Calculated properties

Calculations on cubic BeSe(100) with a cubic HfN(100) overlayer with r2SCAN+rVV10 (remark: this method failed a lab check: work of separation) yield an interfacial work of separation of 1.49 J/m2.
With r2SCAN+rVV10, we obtain for rhombohedral B(01-12) with an α-ZnAl2S4(100) overlayer, lattice match 2 an interfacial work of separation of 2.74 J/m2, a minimum atom–atom distance between film and substrate of 1.95 Å and an interface dipole barrier of 0.857 eV.
Calculations on cubic Ge(110) with a hexagonal Al5C3N(0001) overlayer, lattice match 3 with r2SCAN+rVV10 yield an interfacial work of separation of 0.523 J/m2, a minimum atom–atom distance between film and substrate of 2.24 Å and an interface dipole barrier of -1.13 eV.
Calculations on Fm-3m Ag(111) on Pnna GeAsSe(001) with r2SCAN+rVV10 (remark: this method failed a lab check: work of separation) yield an interfacial work of separation of 0.661 J/m2.
With r2SCAN+rVV10, we obtain for hexagonal AgCoO2(10-12) with a tetragonal NbO2(100) overlayer an interfacial work of separation of 2.08 J/m2, a minimum atom–atom distance between film and substrate of 1.87 Å and an interface dipole barrier of -0.737 eV.
With r2SCAN+rVV10, we obtain for bcc V(110) with a monoclinic Ta2Se3(10-1) overlayer an interfacial work of separation of 2.40 J/m2, a minimum atom–atom distance between film and substrate of 2.43 Å and a ΔΦ (Ta2Se3 relative to V) of -0.347 eV.
Calculations on hexagonal WSe2(0001) with a rhombohedral InF3(01-12) overlayer with r2SCAN+rVV10 yield an interfacial work of separation of 0.307 J/m2, a minimum atom–atom distance between film and substrate of 2.99 Å and an interface dipole barrier of 0.228 eV.
With r2SCAN+rVV10, we obtain for monoclinic HfO2(10-1) with a hexagonal ZnO(10-10) overlayer an interfacial work of separation of 1.83 J/m2, a minimum atom–atom distance between film and substrate of 1.99 Å and an interface dipole barrier of -0.391 eV.
Calculations on cubic Li2S(111) with an α-Al(110) overlayer with r2SCAN+rVV10 (remark: this method failed a lab check: work of separation) yield an interfacial work of separation of 0.371 J/m2.
Calculations on hexagonal Ru(10-10) with a cubic NbO(100) overlayer with r2SCAN+rVV10 yield an interfacial work of separation of 5.35 J/m2, a minimum atom–atom distance between film and substrate of 2.38 Å and a ΔΦ (NbO relative to Ru) of -1.65 eV.
With r2SCAN+rVV10, we obtain for R-3m LaCuO2(01-12) on I-42m Cu2CdSiTe4(103), fit 2 an interfacial work of separation of 0.852 J/m2, a minimum atom–atom distance between film and substrate of 1.67 Å and an interface dipole barrier of -1.64 eV.
With r2SCAN+rVV10, we obtain for hexagonal MoTe2(0001) with a trigonal Tm2O2S(0001) overlayer an interfacial work of separation of 0.468 J/m2, a minimum atom–atom distance between film and substrate of 3.55 Å and an interface dipole barrier of 0.247 eV.